{"formula": "alpha-aluminum(III) oxide", "sg": "R-3c, No. 167", "case": "Mo_Al, charge +2, spin 1/2, about C1 symmetry, nucleus: Al with 6 O at 1.83 to 2.00 Å, 3.58 Å from the atom with the most spin", "xc": "DD-PBE0 on HSE06 geometries", "remark": "the isotropic part lacks core polarization", "²⁷Al Fermi contact coupling A_iso [MHz]": 10.9, "b(²⁷Al) = (A∥ − A_iso)/2 [MHz]": 1.41}
{"formula": "aluminium nitride", "case": "Li_Al-V_N, charge 0, spin 1/2, about Cs symmetry, nucleus: Al with 4 N at 1.86 to 1.91 Å, 3.0 Å from the atom with the most spin, mean of 2 alike", "xc": "r²SCAN on HSE06 geometries", "remark": "rough, as it's sensitive to the k-mesh; the isotropic part lacks core polarization", "²⁷Al Fermi contact coupling A_iso [MHz]": 11.7, "b(²⁷Al) = (A∥ − A_iso)/2 [MHz]": 0.88}